Relaxed structures from a DFT study of CH4 adsorbed on Si-terminated tetragonal MoSi2(112) precovered with 6.5 CH3 per nm²

They can include metastable forms and reference structures, such as a clean host or a free molecule. Learned potentials proposed many of the starting structures, and made any amorphous part.

A slab (C9H28Mo24Si60), relaxed in rev-vdW-DF2 with the first 48 atoms held:
121
Lattice="12.8556 0 0 -3.222 9.6417 0 0 0 25" pbc="T T F"
Si 3.178 3.18 6
Si 9.606 3.18 6
Si -0.039 6.394 6
Si 6.389 6.394 6
Si 3.172 9.608 6
Si 9.6 9.608 6
Si 5.609 2.397 6.673
Si 12.036 2.397 6.673
Si 2.392 5.611 6.673
Si 8.82 5.611 6.673
Si -0.825 8.825 6.673
Si 5.603 8.825 6.673
Mo 1.581 1.583 7.321
Mo 8.009 1.583 7.321
Mo 4.793 4.797 7.321
Mo 11.22 4.797 7.321
Mo 1.576 8.011 7.321
Mo 8.004 8.011 7.321
Si 3.982 0.769 7.968
Si 10.41 0.769 7.968
Si 0.765 3.983 7.968
Si 7.193 3.983 7.968
Si 3.977 7.197 7.968
Si 10.404 7.197 7.968
Si 3.196 3.199 8.641
Si 9.624 3.199 8.641
Si -0.02 6.413 8.641
Si 6.407 6.413 8.641
Si 3.191 9.627 8.641
Si 9.619 9.627 8.641
Mo 5.597 2.385 9.289
Mo 12.024 2.385 9.289
Mo 2.38 5.599 9.289
Mo 8.808 5.599 9.289
Mo -0.836 8.813 9.289
Mo 5.591 8.813 9.289
Si 1.57 1.571 9.937
Si 7.997 1.571 9.937
Si 4.781 4.785 9.937
Si 11.209 4.785 9.937
Si 1.564 7.999 9.937
Si 7.992 7.999 9.937
Si 4 0.787 10.609
Si 10.428 0.787 10.609
Si 0.784 4.001 10.609
Si 7.212 4.001 10.609
Si 3.995 7.215 10.609
Si 10.423 7.215 10.609
Mo 0 0.003 11.239
Mo 9.626 3.201 11.242
Mo 6.4 6.396 11.233
Mo 3.191 3.212 11.287
Mo -0.019 6.411 11.264
Mo 3.188 9.624 11.251
Si 5.615 2.422 11.88
Si 12.043 2.405 11.873
Si 8.801 5.639 11.87
Si -0.836 8.831 11.877
Si 5.649 8.796 11.867
Si 2.397 5.598 11.991
Si 1.555 8.064 12.528
Si 1.568 1.565 12.733
Si 8.018 1.581 12.7
Si 11.188 4.775 12.749
Si 4.849 4.877 12.767
Si 7.885 7.875 13.025
Mo 4.011 0.786 13.108
Mo 10.429 0.784 13.112
Mo 7.239 4.008 13.134
Mo -2.41 7.217 13.136
Mo 4.01 7.296 13.135
Mo 0.737 3.977 13.161
Si 3.318 3.082 13.8
Si 9.563 3.151 13.818
Si -0.055 6.381 13.845
Si 3.157 9.636 13.807
Si 9.523 9.596 13.787
Si 6.245 6.282 14.295
Si 5.78 2.31 14.515
Si 11.898 2.527 14.478
Si 8.895 5.617 14.468
Si 5.599 8.943 14.467
Si -0.944 9.028 14.491
Si 2.14 7.032 14.715
H 1.238 4.155 15.169
C 2.315 3.778 15.261
H 2.866 4.623 15.703
H 2.251 2.956 15.992
C 5.968 5.95 16.18
C 5.68 2.254 16.426
C 11.929 2.53 16.387
C 9.183 5.598 16.358
H 4.887 5.969 16.385
C -1.021 9.107 16.4
C 5.525 9.242 16.353
H 8.528 0.67 16.508
H 6.374 4.974 16.47
H 10.266 5.47 16.518
C 1.991 7.323 16.597
H 1.573 0.325 16.685
H 5.192 1.328 16.765
H 11.115 1.912 16.792
H 0.03 2.136 16.765
H 5.101 3.111 16.803
H -1.04 3.562 16.759
H 8.891 6.563 16.799
H 6.446 6.718 16.805
H -1.474 8.199 16.825
H 2.116 8.392 16.826
H 6.506 9.035 16.805
H -0.024 9.257 16.835
H 6.688 2.31 16.866
H 8.643 4.789 16.872
H 4.76 8.638 16.861
H 1.033 6.978 17.011
H 2.812 6.783 17.096
H 8.817 8.955 17.528
C 8.714 8.882 18.618
H 7.957 8.129 18.868
H 11.629 0.214 19.019
H 9.677 8.591 19.053

A slab (C9H28Mo24Si60), relaxed in rev-vdW-DF2 with the first 48 atoms held:
121
Lattice="12.8556 0 0 -3.222 9.6417 0 0 0 25" pbc="T T F"
Si 3.178 3.18 6
Si 9.606 3.18 6
Si -0.039 6.394 6
Si 6.389 6.394 6
Si 3.172 9.608 6
Si 9.6 9.608 6
Si 5.609 2.397 6.673
Si 12.036 2.397 6.673
Si 2.392 5.611 6.673
Si 8.82 5.611 6.673
Si -0.825 8.825 6.673
Si 5.603 8.825 6.673
Mo 1.581 1.583 7.321
Mo 8.009 1.583 7.321
Mo 4.793 4.797 7.321
Mo 11.22 4.797 7.321
Mo 1.576 8.011 7.321
Mo 8.004 8.011 7.321
Si 3.982 0.769 7.968
Si 10.41 0.769 7.968
Si 0.765 3.983 7.968
Si 7.193 3.983 7.968
Si 3.977 7.197 7.968
Si 10.404 7.197 7.968
Si 3.196 3.199 8.641
Si 9.624 3.199 8.641
Si -0.02 6.413 8.641
Si 6.407 6.413 8.641
Si 3.191 9.627 8.641
Si 9.619 9.627 8.641
Mo 5.597 2.385 9.289
Mo 12.024 2.385 9.289
Mo 2.38 5.599 9.289
Mo 8.808 5.599 9.289
Mo -0.836 8.813 9.289
Mo 5.591 8.813 9.289
Si 1.57 1.571 9.937
Si 7.997 1.571 9.937
Si 4.781 4.785 9.937
Si 11.209 4.785 9.937
Si 1.564 7.999 9.937
Si 7.992 7.999 9.937
Si 4 0.787 10.609
Si 10.428 0.787 10.609
Si 0.784 4.001 10.609
Si 7.212 4.001 10.609
Si 3.995 7.215 10.609
Si 10.423 7.215 10.609
Mo 3.183 3.191 11.205
Mo 9.622 3.207 11.247
Mo -0.017 6.413 11.27
Mo 6.414 6.419 11.255
Mo 3.186 9.619 11.261
Mo 9.636 9.626 11.296
Si 5.574 2.426 11.878
Si 12.048 2.411 11.884
Si 2.39 5.577 11.907
Si 8.828 5.62 11.874
Si 5.614 8.821 11.876
Si -0.831 8.823 12.015
Si 1.652 7.971 12.529
Si 1.661 1.647 12.697
Si 7.988 1.593 12.727
Si 11.209 4.793 12.726
Si 7.966 8.004 12.749
Si 4.77 4.75 12.757
Mo 4.085 0.806 13.134
Mo 10.405 0.81 13.104
Mo 7.206 4.01 13.113
Mo 4.026 7.205 13.121
Mo 0.777 4.027 13.16
Mo 10.392 7.17 13.162
Si 12.681 0.096 13.8
Si 9.563 3.175 13.817
Si 6.37 6.362 13.829
Si 3.211 9.58 13.829
Si -0.052 6.38 13.873
Si 2.977 2.812 14.433
Si 2.782 5.279 14.448
Si 5.694 2.44 14.478
Si 11.891 2.592 14.521
Si 8.824 5.581 14.485
Si 5.62 8.924 14.496
Si 0.728 8.565 14.729
H -2.243 7.664 15.131
C -2.61 8.752 15.225
H -1.726 9.294 15.591
H 9.481 8.698 16.016
C 2.523 2.456 16.27
C 2.99 5.603 16.328
H 2.254 1.395 16.37
C 5.979 2.378 16.369
C 11.791 2.467 16.429
C 8.779 5.581 16.392
C 5.666 8.855 16.403
H 7.059 2.223 16.534
H 3.088 6.682 16.501
H 1.673 3.064 16.603
C 1.095 8.478 16.599
H 10.805 2.085 16.732
H 3.927 5.125 16.658
H 6.688 8.605 16.732
H 8.638 0.207 16.809
H -0.292 1.781 16.81
H 5.715 3.351 16.815
H 8.006 4.887 16.753
H 9.755 5.268 16.791
H 8.555 6.587 16.782
H 4.97 8.111 16.816
H 2.11 8.845 16.812
H 5.417 1.584 16.88
H 3.371 2.651 16.942
H -0.899 3.451 16.894
H 2.161 5.211 16.935
H 0.977 7.475 17.023
H 0.387 9.159 17.101
H -0.734 5.798 17.294
C -0.843 5.95 18.377
H -1.283 6.938 18.561
H -1.496 5.174 18.793
H 0.143 5.893 18.855

A slab (C9H28Mo24Si60), relaxed in rev-vdW-DF2 with the first 48 atoms held:
121
Lattice="12.8556 0 0 -3.222 9.6417 0 0 0 25" pbc="T T F"
Si 3.178 3.18 6
Si 9.606 3.18 6
Si -0.039 6.394 6
Si 6.389 6.394 6
Si 3.172 9.608 6
Si 9.6 9.608 6
Si 5.609 2.397 6.673
Si 12.036 2.397 6.673
Si 2.392 5.611 6.673
Si 8.82 5.611 6.673
Si -0.825 8.825 6.673
Si 5.603 8.825 6.673
Mo 1.581 1.583 7.321
Mo 8.009 1.583 7.321
Mo 4.793 4.797 7.321
Mo 11.22 4.797 7.321
Mo 1.576 8.011 7.321
Mo 8.004 8.011 7.321
Si 3.982 0.769 7.968
Si 10.41 0.769 7.968
Si 0.765 3.983 7.968
Si 7.193 3.983 7.968
Si 3.977 7.197 7.968
Si 10.404 7.197 7.968
Si 3.196 3.199 8.641
Si 9.624 3.199 8.641
Si -0.02 6.413 8.641
Si 6.407 6.413 8.641
Si 3.191 9.627 8.641
Si 9.619 9.627 8.641
Mo 5.597 2.385 9.289
Mo 12.024 2.385 9.289
Mo 2.38 5.599 9.289
Mo 8.808 5.599 9.289
Mo -0.836 8.813 9.289
Mo 5.591 8.813 9.289
Si 1.57 1.571 9.937
Si 7.997 1.571 9.937
Si 4.781 4.785 9.937
Si 11.209 4.785 9.937
Si 1.564 7.999 9.937
Si 7.992 7.999 9.937
Si 4 0.787 10.609
Si 10.428 0.787 10.609
Si 0.784 4.001 10.609
Si 7.212 4.001 10.609
Si 3.995 7.215 10.609
Si 10.423 7.215 10.609
Mo 3.183 3.191 11.206
Mo 9.622 3.207 11.247
Mo -0.017 6.413 11.269
Mo 6.414 6.419 11.255
Mo 3.186 9.619 11.261
Mo 9.636 9.626 11.296
Si 5.575 2.426 11.878
Si 12.048 2.411 11.884
Si 2.391 5.577 11.907
Si 8.828 5.62 11.874
Si 5.614 8.821 11.876
Si -0.831 8.823 12.015
Si 1.652 7.971 12.529
Si 1.661 1.646 12.698
Si 7.988 1.593 12.727
Si 11.209 4.793 12.726
Si 7.966 8.004 12.749
Si 4.769 4.749 12.758
Mo 4.085 0.806 13.134
Mo 10.405 0.81 13.104
Mo 7.206 4.009 13.114
Mo 4.026 7.205 13.121
Mo 0.777 4.027 13.16
Mo 10.392 7.17 13.162
Si 12.681 0.096 13.8
Si 9.563 3.175 13.817
Si 6.37 6.362 13.829
Si 3.211 9.579 13.829
Si -0.053 6.38 13.874
Si 2.978 2.813 14.432
Si 2.781 5.281 14.449
Si 5.695 2.439 14.478
Si 11.89 2.594 14.521
Si 8.824 5.582 14.485
Si 5.621 8.924 14.496
Si 0.726 8.565 14.729
H -2.243 7.665 15.131
C -2.61 8.752 15.225
H -1.727 9.294 15.592
H 9.48 8.697 16.016
C 2.524 2.457 16.268
C 2.988 5.603 16.329
H 2.254 1.395 16.367
C 5.98 2.376 16.369
C 11.79 2.472 16.429
C 8.78 5.58 16.393
C 5.668 8.854 16.403
H 7.06 2.222 16.534
H 3.091 6.681 16.503
H 1.673 3.065 16.601
C 1.09 8.475 16.599
H 10.805 2.088 16.733
H 3.922 5.12 16.66
H 6.689 8.6 16.731
H 8.643 0.206 16.81
H -0.292 1.788 16.811
H 5.715 3.349 16.816
H 8.004 4.888 16.754
H 9.755 5.262 16.791
H 8.561 6.586 16.784
H 4.969 8.111 16.816
H 2.107 8.838 16.814
H 5.418 1.582 16.88
H 3.371 2.651 16.941
H -0.901 3.456 16.892
H 2.157 5.213 16.935
H 0.969 7.471 17.021
H 0.384 9.157 17.102
H -0.752 5.811 17.324
C -0.848 5.952 18.41
H -1.272 6.944 18.609
H -1.508 5.181 18.823
H 0.141 5.876 18.878

A slab (C9H28Mo24Si60), relaxed in rev-vdW-DF2 with the first 48 atoms held:
121
Lattice="12.8556 0 0 -3.222 9.6417 0 0 0 25" pbc="T T F"
Si 3.178 3.18 6
Si 9.606 3.18 6
Si -0.039 6.394 6
Si 6.389 6.394 6
Si 3.172 9.608 6
Si 9.6 9.608 6
Si 5.609 2.397 6.673
Si 12.036 2.397 6.673
Si 2.392 5.611 6.673
Si 8.82 5.611 6.673
Si -0.825 8.825 6.673
Si 5.603 8.825 6.673
Mo 1.581 1.583 7.321
Mo 8.009 1.583 7.321
Mo 4.793 4.797 7.321
Mo 11.22 4.797 7.321
Mo 1.576 8.011 7.321
Mo 8.004 8.011 7.321
Si 3.982 0.769 7.968
Si 10.41 0.769 7.968
Si 0.765 3.983 7.968
Si 7.193 3.983 7.968
Si 3.977 7.197 7.968
Si 10.404 7.197 7.968
Si 3.196 3.199 8.641
Si 9.624 3.199 8.641
Si -0.02 6.413 8.641
Si 6.407 6.413 8.641
Si 3.191 9.627 8.641
Si 9.619 9.627 8.641
Mo 5.597 2.385 9.289
Mo 12.024 2.385 9.289
Mo 2.38 5.599 9.289
Mo 8.808 5.599 9.289
Mo -0.836 8.813 9.289
Mo 5.591 8.813 9.289
Si 1.57 1.571 9.937
Si 7.997 1.571 9.937
Si 4.781 4.785 9.937
Si 11.209 4.785 9.937
Si 1.564 7.999 9.937
Si 7.992 7.999 9.937
Si 4 0.787 10.609
Si 10.428 0.787 10.609
Si 0.784 4.001 10.609
Si 7.212 4.001 10.609
Si 3.995 7.215 10.609
Si 10.423 7.215 10.609
Mo 3.188 9.635 11.243
Mo 9.606 9.619 11.208
Mo 3.205 3.206 11.257
Mo 9.627 3.2 11.264
Mo -0.025 6.404 11.26
Mo 6.425 6.411 11.297
Si 5.614 2.409 11.873
Si 12.039 2.365 11.904
Si 2.404 5.608 11.876
Si 5.615 8.838 11.88
Si -0.856 8.854 11.878
Si 8.815 5.612 12.004
Si -1.558 4.755 12.546
Si 7.994 1.577 12.721
Si 1.549 8.014 12.731
Si 8.081 8.075 12.706
Si 1.557 1.534 12.773
Si 4.758 4.792 12.752
Mo 3.998 0.793 13.117
Mo 0.819 3.99 13.122
Mo -2.353 7.234 13.134
Mo 3.971 7.241 13.102
Mo 10.42 0.815 13.153
Mo 7.186 3.957 13.158
Si 3.167 3.145 13.835
Si -0.01 6.359 13.833
Si 6.251 6.54 13.803
Si 3.132 9.592 13.809
Si 9.591 3.156 13.859
Si 9.415 9.268 14.419
Si -0.466 2.1 14.45
Si 5.661 2.331 14.48
Si 2.4 5.72 14.493
Si -0.73 8.854 14.48
Si 5.462 9.026 14.518
Si 10.257 5.354 14.711
H 7.362 4.451 15.145
C 6.986 5.532 15.242
H 7.845 6.074 15.665
H 6.185 5.463 15.996
C 8.949 8.896 16.25
C -0.358 2.417 16.338
H 8.6 7.855 16.313
C 5.713 2.336 16.388
C 2.437 5.689 16.4
C -0.445 8.77 16.37
C 5.353 8.976 16.428
H -0.175 3.485 16.517
H 0.639 8.651 16.534
C 10.523 5.237 16.598
H 8.149 9.552 16.613
H 0.497 1.857 16.747
H 6.751 2.186 16.726
H 3.445 5.404 16.744
H 4.382 8.569 16.748
H 2.476 0.079 16.837
H 8.696 0.349 16.841
H 5.083 1.535 16.8
H 5.357 3.298 16.789
H 1.708 4.985 16.827
H -1.276 5.419 16.849
H 2.226 6.702 16.778
H 6.152 8.346 16.847
H 11.589 2.109 16.876
H -0.978 7.942 16.86
H 9.815 9.001 16.92
H 10.221 4.266 17.015
H 9.931 6.034 17.074
H 2.767 2.654 17.556
C 2.744 2.616 18.653
H 2.99 1.602 18.99
H 1.742 2.888 19.006
H 3.48 3.322 19.055

A slab (C9H28Mo24Si60), relaxed in rev-vdW-DF2 with the first 48 atoms held:
121
Lattice="12.8556 0 0 -3.222 9.6417 0 0 0 25" pbc="T T F"
Si 3.178 3.18 6
Si 9.606 3.18 6
Si -0.039 6.394 6
Si 6.389 6.394 6
Si 3.172 9.608 6
Si 9.6 9.608 6
Si 5.609 2.397 6.673
Si 12.036 2.397 6.673
Si 2.392 5.611 6.673
Si 8.82 5.611 6.673
Si -0.825 8.825 6.673
Si 5.603 8.825 6.673
Mo 1.581 1.583 7.321
Mo 8.009 1.583 7.321
Mo 4.793 4.797 7.321
Mo 11.22 4.797 7.321
Mo 1.576 8.011 7.321
Mo 8.004 8.011 7.321
Si 3.982 0.769 7.968
Si 10.41 0.769 7.968
Si 0.765 3.983 7.968
Si 7.193 3.983 7.968
Si 3.977 7.197 7.968
Si 10.404 7.197 7.968
Si 3.196 3.199 8.641
Si 9.624 3.199 8.641
Si -0.02 6.413 8.641
Si 6.407 6.413 8.641
Si 3.191 9.627 8.641
Si 9.619 9.627 8.641
Mo 5.597 2.385 9.289
Mo 12.024 2.385 9.289
Mo 2.38 5.599 9.289
Mo 8.808 5.599 9.289
Mo -0.836 8.813 9.289
Mo 5.591 8.813 9.289
Si 1.57 1.571 9.937
Si 7.997 1.571 9.937
Si 4.781 4.785 9.937
Si 11.209 4.785 9.937
Si 1.564 7.999 9.937
Si 7.992 7.999 9.937
Si 4 0.787 10.609
Si 10.428 0.787 10.609
Si 0.784 4.001 10.609
Si 7.212 4.001 10.609
Si 3.995 7.215 10.609
Si 10.423 7.215 10.609
Mo 9.606 3.195 11.211
Mo 6.419 0 11.256
Mo 3.207 3.204 11.253
Mo -0.02 6.402 11.251
Mo 6.426 6.398 11.284
Mo 9.611 9.632 11.256
Si 5.62 2.4 11.892
Si 11.998 2.409 11.899
Si 2.4 5.614 11.869
Si -0.818 8.826 11.866
Si 5.613 8.841 11.885
Si 8.801 5.602 11.951
Si -1.566 4.763 12.627
Si 8.052 1.642 12.65
Si 4.785 4.783 12.714
Si 1.574 1.576 12.75
Si 1.565 8.008 12.777
Si 8.022 8.009 12.794
Mo 3.998 0.783 13.108
Mo 10.431 0.81 13.149
Mo 0.811 4.001 13.123
Mo -2.381 7.225 13.1
Mo 3.98 7.224 13.09
Mo 7.228 3.971 13.242
Si 3.183 3.16 13.829
Si -0.011 6.366 13.83
Si 6.263 6.53 13.824
Si 3.203 9.6 13.818
Si 9.626 9.568 13.84
Si 9.635 5.146 14.406
Si -0.686 2.343 14.49
Si 5.607 2.289 14.507
Si 9.372 2.769 14.472
Si 2.458 5.64 14.485
Si -0.72 8.83 14.484
Si 5.577 8.893 14.536
H 7.066 4.374 15.268
C 6.696 5.451 15.338
H 5.736 5.355 15.872
H 7.425 5.964 15.978
H 8.142 1.609 16.262
C 8.874 2.425 16.29
C 9.889 5.629 16.252
C 5.423 2.284 16.419
C -0.476 2.421 16.388
C 2.434 5.641 16.396
H 10.981 5.581 16.41
H 9.581 6.672 16.413
C 5.585 8.565 16.427
C -0.629 8.837 16.389
H 0.603 2.335 16.598
H 4.364 2.114 16.666
H 4.805 7.83 16.677
H 6.564 8.15 16.713
H 0.421 8.694 16.692
H 2.266 0.181 16.76
H 8.388 3.281 16.778
H -0.815 3.397 16.771
H 1.674 4.951 16.791
H 3.42 5.341 16.787
H 2.219 6.659 16.758
H 6.01 1.46 16.852
H 11.849 1.619 16.917
H 9.724 2.104 16.909
H 5.75 3.221 16.894
H -1.25 8.058 16.852
H 9.403 4.981 16.994
H 5.426 9.47 17.027
H 8.9 8.875 17.255
C 8.875 8.821 18.352
H 8.769 7.776 18.667
H 8.024 9.403 18.726
H -3.047 9.232 18.754

A slab (C8H24Mo24Si60), relaxed in rev-vdW-DF2 with the first 48 atoms held:
116
Lattice="12.8556 0 0 -3.222 9.6417 0 0 0 25" pbc="T T F"
Si 3.178 3.18 6
Si 9.606 3.18 6
Si -0.039 6.394 6
Si 6.389 6.394 6
Si 3.172 9.608 6
Si 9.6 9.608 6
Si 5.609 2.397 6.673
Si 12.036 2.397 6.673
Si 2.392 5.611 6.673
Si 8.82 5.611 6.673
Si -0.825 8.825 6.673
Si 5.603 8.825 6.673
Mo 1.581 1.583 7.321
Mo 8.009 1.583 7.321
Mo 4.793 4.797 7.321
Mo 11.22 4.797 7.321
Mo 1.576 8.011 7.321
Mo 8.004 8.011 7.321
Si 3.982 0.769 7.968
Si 10.41 0.769 7.968
Si 0.765 3.983 7.968
Si 7.193 3.983 7.968
Si 3.977 7.197 7.968
Si 10.404 7.197 7.968
Si 3.196 3.199 8.641
Si 9.624 3.199 8.641
Si -0.02 6.413 8.641
Si 6.407 6.413 8.641
Si 3.191 9.627 8.641
Si 9.619 9.627 8.641
Mo 5.597 2.385 9.289
Mo 12.024 2.385 9.289
Mo 2.38 5.599 9.289
Mo 8.808 5.599 9.289
Mo -0.836 8.813 9.289
Mo 5.591 8.813 9.289
Si 1.57 1.571 9.937
Si 7.997 1.571 9.937
Si 4.781 4.785 9.937
Si 11.209 4.785 9.937
Si 1.564 7.999 9.937
Si 7.992 7.999 9.937
Si 4 0.787 10.609
Si 10.428 0.787 10.609
Si 0.784 4.001 10.609
Si 7.212 4.001 10.609
Si 3.995 7.215 10.609
Si 10.423 7.215 10.609
Mo 3.183 3.191 11.207
Mo 9.621 3.207 11.245
Mo -0.017 6.413 11.265
Mo 6.415 6.42 11.255
Mo 3.186 9.619 11.261
Mo 9.636 9.627 11.298
Si 5.576 2.426 11.878
Si 12.048 2.411 11.882
Si 2.393 5.579 11.905
Si 8.826 5.622 11.873
Si 5.614 8.822 11.876
Si -0.83 8.824 12.008
Si 1.653 7.969 12.541
Si 1.66 1.647 12.701
Si 7.984 1.589 12.73
Si 11.206 4.792 12.723
Si 4.769 4.748 12.764
Si 7.967 8.005 12.75
Mo 4.082 0.806 13.135
Mo 10.404 0.813 13.104
Mo 7.208 4.008 13.116
Mo 4.03 7.204 13.119
Mo 0.777 4.028 13.156
Mo 10.395 7.171 13.16
Si 12.68 0.105 13.802
Si 9.562 3.17 13.812
Si 6.375 6.36 13.831
Si 3.205 9.572 13.835
Si -0.053 6.373 13.862
Si 2.987 2.826 14.424
Si 2.77 5.296 14.447
Si 5.703 2.429 14.479
Si 11.889 2.604 14.519
Si 8.85 5.563 14.484
Si 5.62 8.922 14.495
Si 0.647 8.565 14.717
H -2.262 7.67 15.14
C -2.638 8.753 15.235
H -1.769 9.298 15.631
H 9.434 8.689 16.008
H 2.221 1.417 16.348
C 2.527 2.47 16.259
C 2.942 5.633 16.328
C 5.987 2.351 16.37
C 11.778 2.55 16.429
C 8.849 5.577 16.393
C 5.668 8.852 16.402
H 7.067 2.205 16.534
H 3.03 6.714 16.491
H 1.7 3.103 16.602
C 0.919 8.437 16.602
H 10.805 2.146 16.746
H 3.874 5.163 16.682
H 6.692 8.611 16.731
H 8.63 0.201 16.809
H -0.282 1.914 16.847
H 5.71 3.314 16.83
H -0.953 3.562 16.844
H 8.186 4.792 16.785
H 9.87 5.406 16.77
H 8.5 6.549 16.775
H 4.978 8.101 16.813
H 5.433 1.542 16.867
H 3.384 2.626 16.932
H 2.103 5.244 16.923
H 1.959 8.683 16.864
H 0.674 7.445 17.005
H 0.274 9.189 17.085
